Q: What does DFT-r2SCAN give for InP in F-43m (in compression along [100], other stresses relaxed)?
A: The E_strain at 0.8% compressive strain is 0.3 meV per atom, the E_strain at 2% compressive strain is 1.9 meV per atom, the E_strain at 4% compressive strain is 7.3 meV per atom, the E_strain at 6% compressive strain is 16.1 meV per atom, the E_strain at 8% compressive strain is 28.0 meV per atom and the E_strain at 10% compressive strain is 42.5 meV per atom.

Q: What does DFT-r2SCAN give for an ordered alloy with Ge on 1 of 8 Al sites in AlN in P63mc (wurtzite structure, neutral Al7GeN8 cell of symmetry P3m1, in tension along [0001], other stresses relaxed) (remark: run without spin, though a magnetic state lies lower at the highest stress)?
A: The stored elastic energy at 13.8% elongation is 159.2 meV per atom, the stored elastic energy at 14.4% elongation is 171.7 meV per atom and the stored elastic energy at 14.7% elongation is 173.2 meV per atom.

Q: What does DFT-r2SCAN give for GaP in F-43m (under uniaxial tension along [111], all other stress components relaxed)?
A: The stored elastic energy at 15% elongation is 189.5 meV per atom and the stored elastic energy at 17.5% elongation is 239.3 meV per atom.

Task: estimate the DFT-r2SCAN result for an ordered alloy with O on 1 of 16 Si sites in Si in Fd-3m (neutral Si15O cell of symmetry Imm2, in tension along [111], other stresses relaxed) (remark: the cell distorts with no load, and only one orientation of that was followed).
Answer: stored elastic energy at 1% elongation 1.0 meV per atom, stored elastic energy at 2.5% elongation 5.8 meV per atom, stored elastic energy at 5% elongation 22.6 meV per atom, stored elastic energy at 7.5% elongation 49.4 meV per atom, stored elastic energy at 10% elongation 84.8 meV per atom and stored elastic energy at 12.5% elongation 127.5 meV per atom

Q: What does DFT-r2SCAN give for Al2O3 in R-3c (corundum-type, under pure shear stress along [2-1-10] on (0001))?
A: The energy increase ΔE relative to the unsheared crystal at 1.4% shear strain is 0.8 meV per atom, the energy increase ΔE relative to the unsheared crystal at 3.5% shear strain is 4.9 meV per atom, the energy increase ΔE relative to the unsheared crystal at 7% shear strain is 19.1 meV per atom, the energy increase ΔE relative to the unsheared crystal at 10.5% shear strain is 41.9 meV per atom, the energy increase ΔE relative to the unsheared crystal at 14% shear strain is 71.4 meV per atom and the energy increase ΔE relative to the unsheared crystal at 17.5% shear strain is 104.8 meV per atom.

Task: estimate the DFT-r2SCAN result for WC in P-6m2 (WC-type structure, in shear on (10-10) along [-12-10], other stresses relaxed).
Answer: energy increase ΔE relative to the unsheared crystal at 1.4% shear strain 1.6 meV per atom, energy increase ΔE relative to the unsheared crystal at 3.5% shear strain 9.9 meV per atom, energy increase ΔE relative to the unsheared crystal at 7% shear strain 39.2 meV per atom, energy increase ΔE relative to the unsheared crystal at 10.5% shear strain 87.1 meV per atom, energy increase ΔE relative to the unsheared crystal at 14% shear strain 152.6 meV per atom and energy increase ΔE relative to the unsheared crystal at 17.5% shear strain 231.9 meV per atom

Q: What does DFT-r2SCAN give for GaAs in F-43m (in shear on (110) along [1-10], other stresses relaxed)?
A: The energy increase ΔE relative to the unsheared crystal at 42% shear strain is 327.1 meV per atom, the energy increase ΔE relative to the unsheared crystal at 45.5% shear strain is 368.7 meV per atom, the energy increase ΔE relative to the unsheared crystal at 49% shear strain is 410.6 meV per atom and the energy increase ΔE relative to the unsheared crystal at 52.5% shear strain is 451.8 meV per atom.

Task: estimate the DFT-r2SCAN result for RuAl in Pm-3m (under uniaxial tension along [211], all other stress components relaxed) (remark: run without spin, though a magnetic state lies lower at the highest stress).
Answer: stored elastic energy at 1% elongation 1.2 meV per atom, stored elastic energy at 2.5% elongation 7.3 meV per atom, stored elastic energy at 5% elongation 27.6 meV per atom, stored elastic energy at 7.5% elongation 58.2 meV per atom, stored elastic energy at 10% elongation 97.0 meV per atom and stored elastic energy at 12.5% elongation 141.9 meV per atom

Task: estimate the DFT-r2SCAN result for Ta in Im-3m ([111] compression with full transverse and shear relaxation).
Answer: E_strain at 0.8% compressive strain 0.7 meV per atom, E_strain at 2% compressive strain 4.4 meV per atom, E_strain at 4% compressive strain 17.5 meV per atom, E_strain at 6% compressive strain 37.4 meV per atom and E_strain at 8% compressive strain 67.5 meV per atom

Task: estimate the DFT-r2SCAN result for Al in Fm-3m (under isotropic tensile stress).
Answer: strain energy at 0.8% mean linear strain 2.6 meV per atom, strain energy at 2% mean linear strain 15.6 meV per atom, strain energy at 4% mean linear strain 57.8 meV per atom, strain energy at 6% mean linear strain 121.0 meV per atom, strain energy at 8% mean linear strain 200.2 meV per atom and strain energy at 10% mean linear strain 290.8 meV per atom

Task: estimate the DFT-r2SCAN result for W in Im-3m (under uniaxial tension along [100], all other stress components relaxed).
Answer: stored elastic energy at 1% elongation 2.2 meV per atom, stored elastic energy at 2.5% elongation 13.4 meV per atom, stored elastic energy at 5% elongation 49.7 meV per atom, stored elastic energy at 7.5% elongation 103.6 meV per atom, stored elastic energy at 10% elongation 169.9 meV per atom and stored elastic energy at 12.5% elongation 241.1 meV per atom

Task: estimate the DFT-r2SCAN result for SiO2 in P3_121 (low-quartz structure, stretched by the same strain along both in-plane axes of (11-20), thickness free to change).
Answer: strain energy at 6.5% biaxial strain 37.8 meV per atom, strain energy at 7% biaxial strain 45.2 meV per atom, strain energy at 8% biaxial strain 62.6 meV per atom, strain energy at 10% biaxial strain 108.1 meV per atom, strain energy at 12% biaxial strain 167.1 meV per atom and strain energy at 14% biaxial strain 239.5 meV per atom

Q: What does DFT-r2SCAN give for TaN in Fm-3m (pure shear stress on the (001) plane in the [110] direction) (remark: in r2SCAN the structure is unstable, or nearly so, even before it's strained)?
A: The energy increase ΔE relative to the unsheared crystal at 1.4% shear strain is 0.3 meV per atom, the energy increase ΔE relative to the unsheared crystal at 3.5% shear strain is 1.9 meV per atom, the energy increase ΔE relative to the unsheared crystal at 7% shear strain is 8.2 meV per atom, the energy increase ΔE relative to the unsheared crystal at 10.5% shear strain is 19.4 meV per atom, the energy increase ΔE relative to the unsheared crystal at 14% shear strain is 34.2 meV per atom and the energy increase ΔE relative to the unsheared crystal at 15.8% shear strain is 42.7 meV per atom.

Task: estimate the DFT-r2SCAN result for an ordered alloy with In substituting for 1 of 6 Ga atoms in GaN in P6_3mc (wurtzite-type, uncharged Ga5InN6 cell in space group P31m, under pure shear stress along [-12-10] on (10-10), remaining stresses relaxed).
Answer: energy increase ΔE relative to the unsheared crystal at 1.4% shear strain 0.8 meV per atom, energy increase ΔE relative to the unsheared crystal at 3.5% shear strain 4.6 meV per atom, energy increase ΔE relative to the unsheared crystal at 7% shear strain 18.3 meV per atom, energy increase ΔE relative to the unsheared crystal at 10.5% shear strain 40.5 meV per atom, energy increase ΔE relative to the unsheared crystal at 14% shear strain 70.3 meV per atom and energy increase ΔE relative to the unsheared crystal at 17.5% shear strain 106.9 meV per atom

Task: estimate the DFT-r2SCAN result for Ge in Fd-3m (in shear on (111) along [1-10], other stresses relaxed).
Answer: energy increase ΔE relative to the unsheared crystal at 21% shear strain 127.1 meV per atom, energy increase ΔE relative to the unsheared crystal at 24.5% shear strain 163.7 meV per atom, energy increase ΔE relative to the unsheared crystal at 28% shear strain 200.7 meV per atom and energy increase ΔE relative to the unsheared crystal at 31.5% shear strain 236.6 meV per atom

Task: estimate the DFT-r2SCAN result for Ru in P6_3/mmc (stretched equally in all directions within (10-10), thickness unconstrained).
Answer: strain energy at 0.8% biaxial strain 3.6 meV per atom, strain energy at 2% biaxial strain 22.2 meV per atom and strain energy at 4% biaxial strain 84.4 meV per atom

Q: What does DFT-r2SCAN give for CdTe in F-43m (in shear on (111) along [1-10], other stresses relaxed)?
A: The energy increase ΔE relative to the unsheared crystal at 21% shear strain is 46.5 meV per atom, the energy increase ΔE relative to the unsheared crystal at 24.5% shear strain is 61.5 meV per atom, the energy increase ΔE relative to the unsheared crystal at 28% shear strain is 77.6 meV per atom, the energy increase ΔE relative to the unsheared crystal at 31.5% shear strain is 94.6 meV per atom, the energy increase ΔE relative to the unsheared crystal at 35% shear strain is 112.1 meV per atom and the energy increase ΔE relative to the unsheared crystal at 38.5% shear strain is 129.6 meV per atom.

Task: estimate the DFT-r2SCAN result for NiSi in Pnma (structure type MnP, lattice parameters b < a < c, loaded normal to (100) under uniaxial strain conditions, zero lateral strain).
Answer: stored elastic energy at 18% elongation 239.7 meV per atom, stored elastic energy at 21% elongation 303.3 meV per atom, stored elastic energy at 24% elongation 367.1 meV per atom and stored elastic energy at 27% elongation 428.0 meV per atom

Q: What does DFT-r2SCAN give for Cu in Fm-3m ([110] compression with full transverse and shear relaxation) (remark: past the first instability in r2SCAN)?
A: The E_strain at 8% compressive strain is 58.1 meV per atom, the E_strain at 10% compressive strain is 101.3 meV per atom, the E_strain at 12% compressive strain is 162.9 meV per atom, the E_strain at 14% compressive strain is 247.4 meV per atom, the E_strain at 16% compressive strain is 360.6 meV per atom and the E_strain at 18% compressive strain is 509.1 meV per atom.

Task: estimate the DFT-r2SCAN result for TiN in Fm-3m (in tension along [211], other stresses relaxed).
Answer: stored elastic energy at 1% elongation 1.5 meV per atom, stored elastic energy at 2.5% elongation 8.7 meV per atom, stored elastic energy at 5% elongation 32.8 meV per atom, stored elastic energy at 7.5% elongation 69.9 meV per atom, stored elastic energy at 10% elongation 117.1 meV per atom and stored elastic energy at 12.5% elongation 171.2 meV per atom